First-principles data

PtFe7 [Cmmm, orthorhombic] | EAM (force field) | shear modulus (Hill average): 82.00 GPa | Young's modulus (Hill average): 214.7 GPa | Poisson's ratio (Hill average): 0.309 | longitudinal speed of sound in a polycrystal: 5.372 km/s | transverse speed of sound in a polycrystal: 2.823 km/s | elastic Debye temperature: 412.6 K
Nb3Sn3C4Ge2 [P3m1, trigonal] | rev-vdW-DF2 | formation energy: 0.49 eV per atom
double perovskite RuLa2LiO6 | PBE+rVV10L | magnetic moment: 0.30 μB per atom
Pb2ZrHfBa4O12 [P4/mmm, tetragonal] | GGA-PBE (remark: doubtful: the gap is so narrow that the bands may be inverted) | electron effective mass: 0.18 electron masses